{"formula": "O on N's site in a stack of monoclinic HfO2(010) between TiN(001) electrodes with 7.5 more O per nm²", "case": "4.4 Å inside the electrode from interface 1, at a site bonded to 6 Ti, 9.4×10¹³ per cm²", "xc": "HSE06 hybrid DFT", "remark": "one site in one model; not checked against measurements", "formation energy at the electrode's Fermi level (against O2 molecules and N2 molecules) [eV]": -2.00}